DFT results

crystal & case & theory & remark & result \\
\hline
uncovered (110) face of molybdenum & band of the torsion of CH3 bonded to two Mo and Pt (mixed with the symmetric Mo-C stretch of CH3 bonded to two Mo and Pt; one mode per cell) at the reacting site after the step Pt(MeCp)Me3 → Pt(MeCp)Me2* + Me*, 1.1 nm² per periodic cell & r2SCAN+rVV10 & such values missed their lab check in r2SCAN+rVV10; other bonds also changed, which the equation doesn't show; the product may have lower forms & band position (harmonic approximation) 414 1/cm; ν̃_harm with H replaced by ²H 321 1/cm \\
α-cristobalite SiO$_2$(101) surface with 4.9 single silanol groups per nm² & band of the Sn-O stretch of OH bonded to Sn (the lower in wavenumber of 2 such; one mode per cell) at the reacting site before the step Sn-O-H* + HfCl4 → Sn-O-HfCl3* + HCl (earlier: SnCl4 binds at O-H and loses Cl as HCl, then H2O replaces the grafted group's Cl with OH, releasing HCl (three times)), 1.6 nm² per periodic cell & GGA-PBEsol & such values missed their lab check in r2SCAN+rVV10 & band position (harmonic approximation) 528 1/cm \\
hydroxyl-terminated α-Al$_2$O$_3$(0001) (15.3 μ-OH/nm²) & band of the O-H stretch of weakly hydrogen-bonded OH bonded to two Al (3 modes per cell) at the reacting site after the step O-H* + HfI4 → O-HfI3* + HI, 1.4 nm² per periodic cell & rev-vdW-DF2 & such values missed their lab check in r2SCAN+rVV10; the product may have lower forms & intensity-weighted average harmonic wavenumber 3600 1/cm \\
(NH$_2$ + H)/Si(100)-(2×1) with one pair on every dimer and all pairs oriented alike along the row & band of the scissor of NH2 bonded to Hf and Si (one mode per cell) at the reacting site after the step N-H* + Hf(NEtMe)4 → N-Hf(NEtMe)3* + HNEtMe, 1.2 nm² per periodic cell & r2SCAN+rVV10 & the product may have lower forms & band position (harmonic approximation) 1566 1/cm; ν̃_harm with H replaced by ²H 1148 1/cm \\
uncovered (0001) face of ruthenium & band of the skeletal bend at Si bonded to three C and three Ru (mixed with the symmetric Ru-Si stretch of Si bonded to three C and three Ru; Ru-C stretch of CH3 bonded to Ru and Si; one mode per cell) at the reacting site before the step SiMe3* → SiMe2* + Me* (earlier: SiMe3(NMe2) dissociates at its bond to NMe2), 1.0 nm² per periodic cell & r2SCAN+rVV10 & such values missed their lab check in r2SCAN+rVV10 & band position (harmonic approximation) 335 1/cm; ν̃_harm with H replaced by ²H 296 1/cm \\
a-InGaZnO$_4$, bare surface & band of the antisymmetric C-H stretch of CH3 bonded to Ga (2 modes per cell) at the reacting site before the step AlMe2* → AlMe* + Me* (earlier: AlMe3 monomer dissociates at its bond to Me), 1.2 nm² per periodic cell & rev-vdW-DF2 & such values missed their lab check in r2SCAN+rVV10; one small patch, and a learned potential made the glass & intensity-weighted average harmonic wavenumber 3042 1/cm \\
hydroxyl-covered monoclinic HfO$_2$(001) with 7.6 bridged OH groups per nm² & band of the bend of OH bonded to two Hf (mixed with the bend of OH bonded to three Hf; the 4th highest in wavenumber of 4 such; one mode per cell) at the reacting site after the step O-H* + HfCl4 → O-HfCl3* + HCl, 1.1 nm² per periodic cell & GGA-PBEsol & such values missed their lab check in r2SCAN+rVV10; the product may have lower forms; less sure, as it couples to atoms that were held & band position (harmonic approximation) 647 1/cm \\
β-phase Si$_3$N$_4$ (0001) surface with areal densities of 6.0 NH$_2$/nm² and 6.0 NH/nm² & band of the rock of CH3 bonded to N (mixed with the antisymmetric N-C stretch of CH3 bonded to N; the 4th highest in wavenumber of 4 such; one mode per cell) at the reacting site after the step N-H* + SiMe2(NMe2)2 → N-SiMe2(NMe2)* + HNMe2, 1.5 nm² per periodic cell & r2SCAN+rVV10 & such values missed their lab check in r2SCAN+rVV10; the product may have lower forms & band position (harmonic approximation) 1078 1/cm; ν̃_harm with H replaced by ²H 835 1/cm \\